Calculated properties

Q: What does r2SCAN give for tetragonal PtRhScMg (space group P4̄2m)?
A: The formation energy per atom is -1.01 eV atom⁻¹.

Q: What does r2SCAN give for triclinic CuY₃Se₆ (space group P1̄)?
A: The formation energy per atom is -1.58 eV atom⁻¹.

Q: What does PBEsol give for orthorhombic MoNbW₆Ta₂ (space group Amm2)?
A: The formation energy per atom is -0.07 eV atom⁻¹.

Task: estimate the PET-OMat-S (machine-learned potential) result for FeCoNi3 (space group Imm2).
Answer: formation energy per atom -0.04 eV atom⁻¹

Q: What does rev-vdW-DF2 give for Ni2CuAuTe8 (space group C2/m)?
A: The formation energy per atom is -0.13 eV atom⁻¹.

Q: What does r2SCAN give for Pt5Al6 (space group Immm)?
A: The formation energy per atom is -1.01 eV atom⁻¹.

Task: estimate the PBEsol result for tetragonal Cu₆HfSb (space group P4/mmm).
Answer: formation energy per atom 0.02 eV atom⁻¹

Task: estimate the LDA result for CeNiAlSn3 (space group Cmcm) (remark: doubtful: it includes the strain energy of another functional's geometry).
Answer: formation energy per atom -0.42 eV atom⁻¹